| compound | space group | functional | result |
|---|---|---|---|
| Rb₅Au₄ intermetallic | P2₁/c, no. 14 | DFT (r2SCAN) | unscreened plasma frequency 1.44 eV; rms band velocity at the Fermi level 2.50 ×10⁵ m/s; ρλ 63.6 ×10⁻¹⁶ Ω m²; smallest principal plasma frequency 1.11 eV; ω_p,max 1.72 eV; ρλ along the most favorable axis 47.4 ×10⁻¹⁶ Ω m² |
| Y₄PdSn₈ intermetallic | Pmm2, no. 25 | DFT (r2SCAN) | Pd–Sn nearest-neighbor distance 2.56 Å; d_NN(Sn–Sn) 2.89 Å; Y–Sn nearest-neighbor distance 3.15 Å |
| magnesium tantalum vanadium oxide (Mg₂TaVO₆) | R3, no. 146 | r²SCAN+U | VB1–VB2 splitting in the spin channel of the VBM 0.05 eV |
| La₄Mg₃Pd intermetallic | P4/mmm, no. 123 | DFT (r2SCAN) | mean net atomic charge of La from Bader analysis 0.84 e; mean net atomic charge of Mg from Bader analysis -0.55 e; mean net atomic charge of Pd from Bader analysis -1.69 e |
| Rb5SI2Br | Cmcm | r²SCAN+rVV10 | mean net atomic charge of Rb from Bader analysis 0.80 e; mean net atomic charge of S from Bader analysis -1.52 e; mean net atomic charge of I from Bader analysis -0.83 e; mean net atomic charge of Br from Bader analysis -0.84 e |
| Al₂Na₂SSe₃ | C2, no. 5 | r²SCAN+rVV10 | average electron effective mass 0.26 m_e |
| potassium silver protactinium selenide (K₂AgPaSe₄) | P2/m, no. 10 | r²SCAN+rVV10 | average electron effective mass 10.00 m_e |
| C₃Cr₄Ge₃Zr₂ | C2/c, no. 15 | DFT (r2SCAN) | unscreened plasma frequency 2.15 eV; rms band velocity at the Fermi level 2.19 ×10⁵ m/s; ρλ 25.2 ×10⁻¹⁶ Ω m²; smallest principal plasma frequency 1.69 eV; ω_p,max 2.43 eV; ρλ along the most favorable axis 20.9 ×10⁻¹⁶ Ω m² |
| BaCaMgBi₂ intermetallic | Cmc2₁, no. 36 | r²SCAN+SOC | valence-band spin-splitting energy 28 meV; VB spin-splitting coefficient α 0.68 eV Å; spin-orbit-induced spin splitting in the conduction band 0.00 meV; SOC-induced spin-splitting parameter α (conduction band) 0.28 eV Å |
| K2OsBr4Cl2 | C2/m | r²SCAN+rVV10 | Néel temperature 67 K; mean-field critical temperature 88 K; asymptotic Curie temperature -88 K; energy span of the magnon dispersion 23 meV; maximum spin-wave velocity 16 km s⁻¹; minimum spin-wave velocity 12 km s⁻¹ |
| magnesium mercury bromide (MgHg₂Br₆) | C2/m, no. 12 | r²SCAN+rVV10 | mean Bader atomic volume of magnesium 6.1 Å^3; mean Bader atomic volume of mercury 22.3 Å^3; mean Bader atomic volume of bromine 36.4 Å^3 |
| Li6Nd(BO3)3 | P21/c | DFT (r2SCAN) | mean Bader atomic volume of lithium 3.1 Å^3; mean Bader atomic volume of neodymium 15.8 Å^3; mean Bader atomic volume of boron 1.7 Å^3; mean Bader atomic volume of oxygen 17.3 Å^3 |
| Mo₂Rh₃Ir₃ intermetallic | Amm2, no. 38 | DFT (r2SCAN) | stiffness matrix element C11 625 GPa; stiffness matrix element C12 203 GPa; stiffness matrix element C13 203 GPa; stiffness matrix element C22 579 GPa; stiffness matrix element C23 201 GPa; stiffness matrix element C33 571 GPa |
| TaMoPt2 | Pmm2 | DFT (r2SCAN) | volume per atom 15.6 Å^3/atom |
| lanthanum zinc iridium oxide (La₂ZnIrO₆) | R-3, no. 148 | DFT (r2SCAN) | La 5d orbital occupancy per atom 1.2; normalized first moment of the occupied La 5d projected density of states about the VBM -4.26 eV; La 4f orbital occupancy per atom 0.2; normalized first moment of the occupied La 4f projected density of states about the VBM -3.23 eV; Zn 3d orbital occupancy per atom 9.9; normalized first moment of the occupied Zn 3d projected density of states about the VBM -5.83 eV |
| Cs3GaTe4 | Imm2 | r²SCAN+rVV10 | position of the reflectivity dip 440 nm; reflectivity at the dip wavelength 15 % |